formula & symmetry & functional & remark & result \\
\hline
Ba3SrIr & Cc, #9 & r2SCAN+rVV10 & - & net spin moment (with spin-orbit coupling) 0.26 μB per formula unit \\
Sr2IrPdAl4 & Amm2, #38 & r²SCAN & - & mean Bader charge (Sr) 1.35 e; mean Bader charge (Ir) -4.26 e; mean Bader charge (Pd) -3.04 e; mean Bader charge (Al) 1.15 e \\
hexagonal BaAl2O4 & P63 & r2SCAN shifted to the HSE06 gap & - & onset of direct absorption at 1 per μm 6.61 eV; calculated onset above band gap 0.81 eV; onset of direct absorption at 10 per μm 7.24 eV; direct absorption at 589 nm 0.00 per μm; efficiency of an ideal solar cell 0.5 μm thick by direct absorption 0.0 % \\
MgCrZn4 & F-43m, #216 & r²SCAN & - & site moments (Mg) -0.03 μB; site moments (Cr) 3.86 μB \\
RbAu2PS4 & I222 & r2SCAN+rVV10 & - & calculated band gap 1.72 eV \\
CrPd5Au2 & I4/mmm, #139 & r²SCAN & - & site moments (Cr) 3.63 μB; site moments (Au) 0.04 μB \\
RbBaCrCl6 & P-31c, #163 & r2SCAN+U+rVV10 & - & field gradient Vzz (Rb) 1.82 ×10²¹ V/m²; field gradient's asymmetry (Rb) 0.00; quadrupole coupling size (Rb) 5.87 MHz; highest NQR line (Rb) 2.93 MHz; field gradient Vzz (Ba) 9.76 ×10²¹ V/m²; field gradient's asymmetry (Ba) 0.00 \\
CaCo2Ga & R-3m & r²SCAN & - & largest spin moment within a sphere 1.65 μB \\
MnPt9Al2 & P4/mmm, #123 & r²SCAN & - & states at Fermi level with spin-orbit coupling 0.78 per eV per atom; cohesive energy with spin-orbit coupling 5.35 eV/atom \\
KScSiS4 & P21, #4 & r²SCAN & - & volume 23.3 Å³ per atom \\
ZrFe & Pm-3m & r²SCAN & - & volume 16.2 Å³ per atom \\
Sc2MnCo5B2 & P4/mbm, #127 & r²SCAN & metallic, and in good metals electrons carry most of the heat & bulk over shear modulus 1.49; longitudinal sound speed 6.93 km/s; transverse sound speed 4.13 km/s; mean sound speed 4.57 km/s; Debye temperature 607 K; minimum lattice thermal conductivity 1.7 W/(m K) \\
Gd6RuCl10 & P-1 & r2SCAN+rVV10 & - & energy above hull 0.0 meV/atom; cohesive energy 4.87 eV/atom; density 4.91 g/cm³ \\
Ni7Rh & Fm-3m, #225 & r²SCAN & - & permittivity at 633 nm (ε1) -14; permittivity at 633 nm (ε2) 27 \\
La2MgIr2Al & Ibam, #72 & r²SCAN & - & reflectance (450 nm) 53 %; reflectance (550 nm) 47 %; reflectance (633 nm) 54 %; reflectance (650 nm) 56 % \\
Ba2Cd3In & Cm, #8 & r²SCAN & - & interband ε2 (0.5 eV) 63; interband ε2 (0.75 eV) 49; interband ε2 (1 eV) 27; interband ε2 (1.25 eV) 22; interband ε2 (1.5 eV) 24; interband ε2 (2 eV) 16 \\
Ag2FeCrO4 & P-3m1, #164 & r2SCAN+U & - & electron density of states mass 0.75 m_e; effective density of conduction states at 300 K 1.6e+19 per cm³; distance to the next conduction band of its spin 0.25 eV; distance to the conduction bottom of the other spin 0.19 eV; hole mass 2.6 m_e; hole density of states mass 2.0 m_e \\
TiPd4Al3 & R-3m, #166 & r²SCAN & - & resistivity times mean free path along worst axis 17.2 ×10⁻¹⁶ Ω m² \\
Rb2Ti4O9 (rubidium tetratitanate) & C2/m, #12 & r2SCAN shifted to the HSE06 gap & - & onset of direct absorption at 1 per μm 4.87 eV; calculated onset above band gap 0.08 eV; onset of direct absorption at 10 per μm 5.16 eV; direct absorption at 589 nm 0.00 per μm; efficiency of an ideal solar cell 0.5 μm thick by direct absorption 0.0 % \\
SrCu2TiS4 & I222, #23 & r²SCAN & - & electron mass (along c) 0.79 m_e; electron mass (along a) 2.2 m_e; electron mass (along b) 3.9 m_e \\
KNaY2Cl8 & P2/m, #10 & r2SCAN+rVV10 shifted to the HSE06 gap & - & refractive index at 589 nm (at 34° from a) 1.66; refractive index at 589 nm (along b) 1.71; refractive index at 589 nm (at 37° from c) 1.73 \\
Sr2TiNbO6 & P4/mmm, #123 & r2SCAN+U & - & mean Bader basin volume (Sr) 16.1 Å³; mean Bader basin volume (Ti) 7.0 Å³; mean Bader basin volume (Nb) 9.2 Å³; mean Bader basin volume (O) 12.9 Å³ \\
Ti2MnPt9 & P4/mmm, #123 & r²SCAN & metallic, and in good metals electrons carry most of the heat & bulk over shear modulus 2.33; longitudinal sound speed 4.68 km/s; transverse sound speed 2.45 km/s; mean sound speed 2.74 km/s; Debye temperature 330 K; minimum lattice thermal conductivity 0.87 W/(m K) \\
La2ScPt3Sn4 & P-4m2, #115 & r²SCAN & - & plasma frequency 3.38 eV; rms Fermi velocity 5.14 ×10⁵ m/s; resistivity times mean free path 23.6 ×10⁻¹⁶ Ω m²; lowest plasma frequency 1.61 eV; highest plasma frequency 3.98 eV; resistivity times mean free path along best axis 17.4 ×10⁻¹⁶ Ω m² \\